- Ba3LaY3O9 (R3): r²SCAN+D3(BJ) (remark: doubtful: it includes the strain energy of another functional's geometry) excess enthalpy over a mechanical mixture of R3 Ba3Y4O9 and R3 Ba3La4O9 4.392 meV per atom
- cubic W3Ag intermetallic (Pm-3m, No. 221): DFT-LDA computed bandgap energy 0.00 eV
- hexagonal lanthanum scandium nitride (LaSc3N4) (P-6m2, No. 187), cell parameters taken from YSc3N4: HSE06 hybrid DFT computed bandgap energy 0.00 eV
- Ga2In2BN5 (Imm2): HSE06 hybrid DFT computed lowest direct bandgap 1.864 eV
- rhombohedral scandium calcium bismuth oxide (ScCa2BiO6) (R3, No. 146), +3.38% shear, axes [0001] and [11-20]: DFT (PBEsol) computed lowest direct bandgap 2.342 eV
- monoclinic SiBr2Cl (C2/m, No. 12), at 1 GPa: HSE06+D3 largest Cl–ligand distance in the first coordination shell 2.028 Å, volumetric change -12.07 %
- SnSi7Ge2 (Cm): HSE12 cell volume per atom 21.8 Å³/atom
- Au4BC (P4/mmm): r2SCAN meta-GGA formation energy per atom 1.16 eV per atom
- MoIr5 (Cmmm): MACE-MPA-0 (machine-learned potential) cell volume per atom 14.6 Å³/atom
- tetragonal tantalum boride (TaB2) (I4_1/amd, No. 141): MACE-MPA-0 (machine-learned potential) (remark: without LO-TO splitting) maximum zone-center phonon frequency (no LO-TO splitting) 727 cm-1
- trigonal zinc iodide (ZnI2) (P-3m1, No. 164): HSE06+D3 cell volume per atom 33.0 Å³/atom
- V4InSiC2 (P-6m2): MACE-MPA-0 (machine-learned potential) lowest zone-center optical phonon frequency (negative if imaginary) 66.63 cm-1
- tetragonal LaPt2Cd2 intermetallic (I4/mmm, No. 139): MACE-MPA-0 (machine-learned potential) (remark: without LO-TO splitting) maximum zone-center phonon frequency (no LO-TO splitting) 144 cm-1
- cubic lithium magnesium zinc arsenide (Li4Mg3ZnAs4) (P-43m, No. 215): PET-MAD-S 1.6 (machine-learned potential) GH 41.99 GPa, modulus of elasticity (Hill average) 99.10 GPa, maximum phonon frequency at Γ (simulation cell) 412.9 cm-1, excess enthalpy over a mechanical mixture of F-43m LiMgAs and F-43m LiZnAs 9.790 meV per atom, νH 0.180, polycrystalline longitudinal sound velocity 5.617 km s⁻¹
- rhombohedral AlIn4As4Sb (R3m, No. 160), +0.75% shear, axes [1-100] and [11-20]: HISS computed bandgap energy 0.91 eV
- rhombohedral CdSrAsI (R-3m, No. 166), under biaxial strain of +2% in the (0001) plane: r²SCAN+D3(BJ) lowest zone-center optical phonon frequency (negative if imaginary) 28.72 cm-1
- MgTiN2 (I41/amd): MACE-MPA-0 (machine-learned potential) cell volume per atom 9.9 Å³/atom
- YScAu2Ga2 (P-3m1): r²SCAN+SOC cell volume per atom 19.5 Å³/atom
- tetragonal ordered Mg0.25Zn0.75O (P-4m2, No. 115), under biaxial strain of +2% in the (001) plane: vdW-DF2 cell volume per atom 13.0 Å³/atom
- tetragonal Ni3Al intermetallic (I4/mmm, No. 139): DFT (PBEsol) phonon-limited in-plane resistivity ρab at 300 K 16.81 μΩ cm, ρph(300 K) along c 9.787 μΩ cm, electron-phonon coupling strength λ 0.177, mean free path le of conduction electrons at 300 K 7.369 nm [lab value: Ni3Al (Pm-3m): resistivity = 32.59 μΩ cm (300 K)]
- orthorhombic Ta4Cu intermetallic (Fmmm, No. 69): r2SCAN meta-GGA (remark: without LO-TO splitting) maximum zone-center phonon frequency (no LO-TO splitting) 209 cm-1
- rhombohedral Na5H4F (R-3m, No. 166): HISS computed bandgap energy 5.36 eV
- monoclinic PdTeIBr (P2_1/m, No. 11): r²SCAN+D3(BJ) average nearest-neighbor distance around I (CN = 2) 3.093 Å, average nearest-neighbor distance around Br (CN = 2) 2.682 Å
- trigonal Ga2BP3 (P3m1, No. 156), -2.4% strain applied along the [0001] axis: r2SCAN meta-GGA lattice parameter a 3.665 Å, length of lattice vector c 8.814 Å, density ρ 3.938 g/cc, mean nearest-neighbour (NN) spacing 2.151 Å, shortest P nearest-neighbour distance 1.937 Å, largest P–ligand distance in the first coordination shell 2.310 Å